{"formula": "underdense amorphous InGaZnO4 of density 5.24 g/cm³", "case": "In atom (neighbours O at 1.99, 2.03, 2.07 and 2.11 Å; nearest metal Zn at 3.27 Å; 4.49 Å from the defect) at an O vacancy (charge +1; the missing O was bonded to 2 In, 1 Ga and 1 Zn; nearest metals Ga at 1.8 Å, Zn at 2.3 Å, In at 2.4 Å, In at 3.1 Å and Ga at 3.7 Å)", "xc": "HSE06 on r2SCAN geometries", "remark": "a learned potential made the glass; this form is never the stable one in HSE06", "s contribution to the local spin moment in the PAW sphere [electrons]": 0.003, "p-projected spin density integrated over the atomic PAW sphere [electrons]": 0.001, "d component of the site-projected spin magnetisation (PAW sphere) [electrons]": 0.000}